DFT results

At the HISS level, an O vacancy with one H inside, in amorphous SnZnO (cation ratio Sn:Zn = 1:2) (remark: a learned potential made the glass; not checked against measurements) shows a standard deviation over sites of the reaction energy per H for filling the vacancy from H2 gas, charge state 0 empty and +1 filled, Fermi level at the CBM of 0.33 eV and a standard deviation over sites of the reaction energy per H for filling the vacancy from H2 gas, charge state +2 empty and +1 filled, Fermi level at the CBM of 0.48 eV.
According to r²SCAN, an O vacancy with one H inside, in amorphous InYO (cation ratio In:Y = 5:1) (remark: a learned potential made the glass; not checked against measurements) has a standard deviation over sites of the reaction energy per H for filling the vacancy from H2 gas, charge state 0 empty and +1 filled, Fermi level at the CBM of 0.41 eV and a standard deviation over sites of the reaction energy per H for filling the vacancy from H2 gas, charge state +2 empty and +1 filled, Fermi level at the CBM of 0.25 eV.